Simulation summary

A Ti atom occupying a Hf lattice site paired with an O vacancy defect in HfO2 [Pca21] (energetically preferred configuration in each charge state) was studied in DD-r2SCAN (remark: its two charges lie on unlike sites or axes; not checked against measurements), where its (1+/1−) defect level above the top of the valence band equals 4.67 eV, its rate of change with pressure of E_T − E_V for the (+1/-1) level equals 1 meV/GPa and its pressure dependence of the (+1/-1) level depth below E_C, d(E_C − E_T)/dP equals 10 meV/GPa.

Within rev-vdW-DF2//PBE0-D3(BJ), the gas-phase reaction (CH3)2NNH2 → CH3NCH2 + NH3 (remark: not checked against measurements) is found to have a reaction enthalpy at 298 K of -39.3 kJ/mol.

Within r2SCAN+rVV10, the reaction HfCp2Me2 → Hf(C5H5)2Me* + Me* (HfCp2Me2 = bis(cyclopentadienyl)dimethylhafnium) on bare Pt(111) slab (supercell area of 1.07 nm²) (remark: not checked against measurements; its electronic state is in doubt) is found to have a final-state energy with products adsorbed, relative to reactants at infinite separation of -3.29 eV.

the BF3/W(110) adsorption system was studied in rev-vdW-DF2, where its d_min(F–W), adsorbate F to surface W equals 2.34 Å, its d_min(B–W), adsorbate B to surface W equals 2.47 Å and its longest F-B bond length in the adsorbate equals 1.43 Å.

Within r2SCAN+rVV10, hydroxylated wurtzite ZnO(0001), with 5.6 bridging OH per nm², after replacing 3.7 OH per nm² by Br (1.08 nm² cell) (remark: the polar slab has an unscreened field) is found to have a change in vacuum level on surface modification, aligned to the potential in the slab interior of 2.35 eV.

Within r2SCAN ΔSCF on r2SCAN+rVV10 geometries, a surface Si atom (bonded to 6 Ni, and to Zr of the adsorbate; 1.4 Å below the adsorbate-free surface's top heavy atom) beside intact adsorbed ZrCl4 on bare Pnma-NiSi(010) (shortest cell edge along b) (at a coverage of 0.89/nm²) (remark: its lab check passed, but had no case like this; the thin slab distorts; the surface is metastable, as it has a lower form; a bond of the surface opens) is found to have a Si 2p3/2 core-level binding energy relative to E_F (calibrated against one experimental peak) of 99.40 eV, a silicon 2p3/2 core-electron binding energy shift (ΔCEBE) from the same level in the substrate of -0.17 eV, an initial-state contribution to the Si 2p3/2 core-level shift relative to the substrate peak of -0.15 eV and a ΔBE_final(Si 2p3/2) vs. substrate peak of -0.02 eV.

Within rev-vdW-DF2, the reaction Ru(CH3)Cp(CO)2* → Ru(cyclo[CCHCHCHCH])(CH3)(CO)2* + H* on Ru(0001) (remark: it probably has a faster way to split) is found to have a length of the breaking C-H bond in the transition state of 1.46 Å, an abs(ν_imag) at the TS, rigid slab of 773 cm-1, a net atomic Bader charges summed over the adsorbate in the transition state of -1.04 e and a ZPE difference between transition state and initial state of -0.17 eV.

the isolated neutral Mn–Pt diatomic system (Φ = V/V_C, with V_C the bare-nucleus Coulomb repulsion, lowest electronic state found) was studied in scalar-relativistic r2SCAN (remark: not checked against measurements; lacks spin-orbit coupling, which matters here), where its interatomic screening function at 1.6 Å separation equals 0.000278, its interatomic screening function at 1.8 Å separation equals -5.74e-05 and its interatomic screening function at 2 Å separation equals -0.000211.

monoclinic (P21/c) HfO2 with Ti on 6.25% of the cation sites (stress-free, one quasi-random Hf30Ti2O64 cell) was studied in LDA (remark: not checked against measurements), where its relative energy with respect to the ferroelectric Pca2_1 phase equals -54.0 meV per formula unit.

Within PBEsol ΔSCF on r2SCAN+rVV10 geometries, a C atom (in C6H15InN; bonded to 2 H, C and In) of reacted (3-dimethylaminopropyl)dimethylindium (split into C6H15InN (on O) and CH3 (on In)) on clean a-InGaZnO4 slab (at a coverage of 0.86/nm²) (remark: its lab check passed, but had no case like this; one small patch, and a learned potential made the glass; other products may be lower) is found to have an E_B(C 1s) (adsorbate-free surface E_vac = 0, calibrated to one experimental line) of 289.69 eV.

the reaction C2H4* → 2 CH2* on Al-terminated γ-TiAl(110) was studied in rev-vdW-DF2 (remark: not checked against measurements), where its reaction energy with each species adsorbed separately equals -1.06 eV.

The reaction [C4H9O3P]H* + MoO2Cl2 → [C4H9O3P]MoOCl2(OH)* at a full inhibitor layer of butylphosphonic acid (bound by BuPO3H2 → PC4H10O3* + ½ H2; 5.9 per nm²) on bare Mo(110) slab (A = 1.54 nm², P = 10 Pa) was studied in transition-state theory on r2SCAN+rVV10 (remark: not checked against measurements; a higher saddle may lie on the way; the adsorbed precursor is ionized, so this holds only at about one per cell; with estimated vibrations), where its Arrhenius activation energy of the surface reaction starting from the adsorbed state at 400 °C equals 2.57 eV, its log10 A (s⁻¹), reaction from the adsorbed state, 400 °C equals 11.5 and its log10 of the rate constant from the adsorbed state in s⁻¹ at 400 °C equals -7.8.

Within r2SCAN+rVV10, w-Al0.75Sc0.25N with 12.5% Ti and 4.17% compensating vacancies on the cation sublattice (zero stress, one Al28Sc12Ti6N48 special quasirandom structure (SQS)) is found to have an average Bader charge of Al of 2.50 e, an average Bader charge of Ti of 2.05 e, an average Bader charge of Sc of 1.89 e and an average Bader charge of N of -2.19 e.

Within PBEsol on r2SCAN+rVV10 geometries, a rutile TiO2 supercell (8 formula units) with 1 Er substituting for Ti and 1 F for O (lowest-energy arrangement identified, zero stress, space group Cm (No. 8), axes of the ideal rutile cell with a ≤ b) (remark: this method missed its lab check) is found to have an aa component of the electronic dielectric tensor of 6.22, a bb component of the electronic dielectric tensor of 6.22 and an optical permittivity ε_∞ along c of 7.06.

Within PBE0-D3(BJ)/SMD//B3LYP-D4, the aqueous cleavage of the Si-O bond of Si(OH)2F-OSi(OH)3 (a cluster model of SiO2) by HF2⁻ with NH4⁺ (3 further explicit waters, etchant at 1 mol/L, its parts already together, an alternative to the lowest path found, associative path) (remark: this method missed its lab check) is found to have a Gibbs free energy barrier at 25 °C (largest rise from the reactants or any preceding minimum) of 47.0 kJ/mol.

Within r2SCAN on r2SCAN+rVV10 geometries, an In atom (bonded to 3 C, and to O of the surface) of intact adsorbed InMe3 on OH/H-terminated Si(100)-(2×1) (one of each per dimer, all OH on the same side of the dimer row) (at a coverage of 0.85/nm²) is found to have a ground-state Bader charge of In of 1.26 e, a Bader atomic charge q(In) in the core-hole final state, hole charge counted of 1.63 e and an increase in the adsorbate's Bader electron population with the core hole (an overestimate of the charge transfer) of 0.11.

Within r2SCAN-D4/SMD//B3LYP-D4 with 12 explicit outer waters, the aqueous equilibrium [Cu(C6H6O7)(H2O)3] ⇌ [Cu(C6H5O7)(H2O)3]⁻ + H⁺ (ligand, in any protonation state: citrate) (remark: the same calculation in ωB97M-V/SMD missed its lab check; the method's mean absolute error on like measurements is 2.6 log units) is found to have a dissociation constant (pKa, 25 °C) of 1.8.

Within ωB97M(2)//PBE0-D3(BJ), the gas-phase reaction BCl3 + H2O → BCl2(OH) + HCl (remark: not checked against measurements; the barrier from the reactants' complex may be much higher) is found to have a H_TS − ΣH(separated reactants) at 298 K, one step of 44.1 kJ/mol.

polar orthorhombic (Pca21) ZrO2 with Y on 12.5% of the cation sites and compensating vacancies on 3.12% of the O sites, with the dopants filling adjacent cation planes in turn, normal to the polar phase's b axis (stress-free, Zr28Y4O62 cell, single domain, axis 1 the long one and 3 along the polarization as counted from fluorite) was studied in GGA-PBEsol (remark: not checked against measurements; the polar phase is strongly distorted; functionals disagree widely), where its piezoelectric stress coefficient e33 equals -0.38 C m⁻².

the gas-phase dissociation n-C4H10⁺ → C2H5⁺ + C2H5 (parent molecule: butane) was studied in ωB97M-V//ωB97X-D3(BJ) (remark: not checked against measurements), where its 0 K dissociation energy equals 1.55 eV.

H bound to the Ni vacancy in NiAl [Pm-3m] was studied in r²SCAN (remark: not checked against measurements), where its log₁₀(N_vac/N_host) for a trapped H fraction of 0.5 at T = 100 °C equals -5.7, its log₁₀(N_vac/N_host) for a trapped H fraction of 0.5 at T = 400 °C equals -3.4 and its log₁₀(N_vac/N_host) for a trapped H fraction of 0.5 at T = 800 °C equals -2.3.

Within HSE, vacancy-compensated Ga-doped Pca2₁ Hf0.75Zr0.25O2, Ga on 6.25% of cation sites and vacancies on 1.56% of O sites (zero external stress, one Hf23Zr7Ga2O63 SQS supercell, one domain, index 1 for the long axis and 3 for the polar axis, pointing along P relative to fluorite) (remark: not checked against measurements) is found to have a 33 component of the piezoelectric strain tensor d of -1.2 pm/V, a 31 component of the piezoelectric strain tensor d of -5.8 pm/V, a 32 component of the piezoelectric strain tensor d of -1.9 pm/V, a 15 component of the piezoelectric strain tensor d of -6.1 pm/V, a 24 component of the piezoelectric strain tensor d of 8.6 pm/V and a substrate-clamped piezoelectric response d33,f along c of -3.07 pm/V.

The reaction Si2H6(g) → SiH3* + SiH3* (dissociative adsorption; SiH3 goes to the Ge atom and SiH3 to the Sn atom) at the two atoms of one dimer (bare Ge and bare Sn) on H/Ge(001)-(2×1), H-covered everywhere but the reaction site (surface supercell of 2.56 nm²) was studied in r2SCAN+rVV10, where its d(Si–Ge) at the TS (bond formed) equals 2.86 Å, its d(Si–Sn) at the TS (bond formed) equals 3.61 Å, its R(Si-Si) in the transition-state geometry, bond broken equals 2.46 Å and its lower bound on the imaginary frequency of the transition state equals 106 cm-1.

F on O's site next to interstitial H in β-Ga2O3 [C2/m] (in its lowest form at each charge) was studied in DD-r2SCAN (remark: the pair may not be bound; not checked against measurements), where its (2+/0) defect level above the top of the valence band equals 4.59 eV, its rate of change with pressure of E_T − E_V for the (+2/0) level equals 9 meV/GPa and its pressure dependence of the (+2/0) level depth below E_C, d(E_C − E_T)/dP equals 36 meV/GPa.

Within HSE, wurtzite AlN alloyed with Zn and Zr at 12.5% and 12.5% of the cation sites, respectively (zero stress, one Al36Zn6Zr6N48 special quasirandom structure (SQS)) (remark: not checked against measurements) is found to have a unit-cell dimension a of 3.202 Å and a c-axis lattice constant of 5.016 Å.

Within PBEsol on HSE06 geometries, a Sb atom occupying a N lattice site in beta-Si3N4 (charge +1, spin 1/2, on the N site with 3 Si at a mean 1.74 Å, about Cs symmetry, nucleus: Si with 4 N at 1.68 to 1.96 Å, 2.61 Å from the atom with the most spin) (remark: this charge is never the stable one) is found to have a spin density integrated over the atom's Voronoi cell of 0.131 electrons.

Within LDA, anatase TiO2 ((001) film at +3% biaxial strain, space group P41212, the ideal anatase cell's axes a ≤ b) (remark: the same calculation in PBEsol on the r2SCAN+rVV10 structure missed its lab check) is found to have an aa component of the electronic dielectric tensor of 6.91, a bb component of the electronic dielectric tensor of 6.91 and an optical permittivity ε_∞ along c of 6.49.

Within RPBE//r2SCAN+rVV10, the reaction CH3* → CH3(g) (desorption of a radical) at a surface As atom on otherwise clean GaAs(001) with the β2(2×4) reconstruction (a neighbouring As bears nothing, the dimer is a top one, 2.55 nm² cell) (remark: not checked against measurements) is found to have a desorption energy of 1.13 eV.

A freestanding NW (wire axis ∥ [100], D = 0.58 nm) of RuAl [Pm-3m] (6 atoms/cell, cell formula Al3Ru3) was studied in PBEsol on rescaled r2SCAN geometries (remark: this method missed its lab check on elements' work functions), where its work function equals 4.23 eV.

a short-circuited metal-insulator-metal stack (metal: Ag(111), insulator: wurtzite AlN(0001)) (8 cation planes in the film, lattice mismatch taken up by straining the fcc silver, sharp-interface monodomain model) was studied in LDA on r2SCAN+rVV10 geometries (remark: the same calculation in HSE06 missed its lab check; the electrode is strained by up to 5.3%; an electrode reconstructed), where its Φ_n (P pointing away from the interface) equals 3.38 eV, its conduction-band offset from the electrode Fermi level (P toward the interface) equals 2.20 eV, its hole barrier height for polarization directed away from the interface equals 0.91 eV and its Φ_p (P pointing toward the interface) equals 2.09 eV.

Vacancy-mediated Ni diffusion in CuAl2 [I4/mcm] (Al-site substitutional–vacancy pair, vacancy also on the Al site) was studied in r²SCAN, where its Bader charge of Ni in the lowest-energy configuration equals -1.63 e, its magnetic moment of the nickel atom in the minimum-energy configuration equals 0.0 μB, its relaxation volume in the lowest-energy state equals -3.3 Å³, its minimum Ni-Al distance in the ground state equals 2.39 Å and its minimum Ni-Cu distance in the ground state equals 2.48 Å.

an adlayer of atomic Al on Ir(100) (1.19 nm² cell) was studied in rev-vdW-DF2 (remark: not checked against measurements), where its E_form per adsorbate (mean, 0.8 nm⁻², μ_Al = bulk Al) equals -2.12 eV, its E_form per adsorbate (mean, 3.4 nm⁻², μ_Al = bulk Al) equals -2.05 eV, its E_form per adsorbate (mean, 5.0 nm⁻², μ_Al = bulk Al) equals -2.03 eV, its E_form per adsorbate (mean, 6.7 nm⁻², μ_Al = bulk Al) equals -2.03 eV, its E_form per adsorbate (mean, 8.4 nm⁻², μ_Al = bulk Al) equals -1.83 eV and its E_form per adsorbate (mean, 10.1 nm⁻², μ_Al = bulk Al) equals -1.68 eV.